Calculated properties

Task: estimate the DFT-r2SCAN result for CaPdPtGe2 (I-4m2).
Answer: density of electronic states g(E) within roughly 0.4 eV on either side of the Fermi level 0.476 states/eV per atom

Q: What does DFT-PBEsol give for Ni$_{2}$NbTi (Imma)?
A: The ΔE$_{f}$ is -0.28 eV atom⁻¹.